First-principles data

When Na3LiH4Se4 (P1, no. 1) is calculated with optB88-vdW (remark: doubtful: it includes the strain energy of another functional's geometry), the energy of mixing from LiHSe and NaHSe in the Cc structure is 5.756 meV/atom. When NaLi3H4Se4 (C2, no. 5) is calculated with r²SCAN+D3(BJ) (remark: doubtful: it includes the strain energy of another functional's geometry), the energy of mixing from LiHSe and NaHSe in the Cc structure is 6.318 meV/atom. We ran r²SCAN+D3(BJ) on NaLiH2Se2 (P1, no. 1) (remark: doubtful: it includes the strain energy of another functional's geometry) and found that its energy of mixing from LiHSe and NaHSe in the Cc structure is -2.618 meV/atom.